Calculated properties

Compound  Case  Method  Remark  IR intensity per cell from the dynamic dipole normal to the surface [km/mol]
(0001) face of beta-Si₃N₄ carrying 6.0 NH₂ sites and 6.0 NH sites per nm²  band of the rock of NH2 bonded to Hf and Si (mixed with the twist of NH2 bonded to Hf and Si; one mode per cell) at the reacting site after the step N-H* + HfCl4 → N-HfCl3* + HCl, 1.5 nm² cell  r2SCAN+rVV10  not checked against measurements; the product may have lower forms  0.3
Q³ α-cristobalite SiO₂(101) surface (4.9 SiOH nm⁻²)  band of the Si-O stretch of OH bonded to Hf and Si (one mode per cell) at the reacting site after the step O-HfCl3* + MeOH → O-HfCl2(OMe)* + HCl (earlier: HfCl4 binds at O-H and loses Cl as HCl), 1.6 nm² cell  rev-vdW-DF2  not checked against measurements; the product may have lower forms  57
otherwise H-covered Si(110)  band of the Si-H stretch of SiH bonded to two Cl and Si (one mode per cell) at the reacting site after the step SiH2Cl2(g) → SiHCl2* + H* (at two bonded surface atoms (bare Si and bare Si)), 1.3 nm² cell  rev-vdW-DF2  not checked against measurements; the product may have lower forms  0.1
amorphous InGaZnO₄ surface model (OH coverage = 6.9 nm⁻²)  band of the umbrella of SiH3 bonded to O (mixed with the antisymmetric deformation of SiH3 bonded to O; one mode per cell) at the reacting site before the step O-SiH3* + H2O → O-SiH2(OH)* + H2 (earlier: SiH3(NiPr2) binds at O-H and loses NiPr2 as HNiPr2), 1.2 nm² cell  GGA-PBEsol  not checked against measurements; one small patch, and a learned potential made the glass  20
Mo(110), with half a layer of O in threefold hollows (2×1)  band of the N-H stretch of NH bonded to two Mo and N (one mode per cell) at the reacting site after the step N2H4 → NHNH2* + H* (N2H4 dissociates at a bond to H), 1.1 nm² cell  GGA-PBEsol  not checked against measurements; the product may have lower forms  2.1
hydroxylated α-Al₂O₃(0001) surface with 15.3 bridging OH groups per nm²  band of the O-H stretch of hydrogen-bonded OH bonded to two Al (one mode per cell) at the reacting site after the step O-H* + SiH3(NSi2H6) → O-SiH3* + disilazane, 1.4 nm² cell  rev-vdW-DF2  not checked against measurements; the product may have lower forms  50
Ge(100)-(2×1) with the dangling bond of each dimer atom saturated by H  band of the Ge-Si stretch of Si bonded to three C and Ge (one mode per cell) at the reacting site after the step Ge-H* + SiMe3(NMe2) → Ge-SiMe3* + HNMe2, 1.3 nm² cell  GGA-PBEsol  not checked against measurements; the product may have lower forms  2.3
hydroxylated monoclinic HfO2(-111), with 2.3 terminal OH and 2.3 bridging OH per nm²  band of the Hf-O stretch of O bonded to Hf and Si (mixed with the antisymmetric Hf-O stretch of O bonded to three Hf and Si; Si-O stretch of O bonded to three Hf and Si; one mode per cell) at the reacting site after the step O-H* + Si(nPr)Cl3 → O-Si(nPr)Cl2* + HCl, 1.3 nm² cell  GGA-PBEsol  not checked against measurements; the product may have lower forms  5.2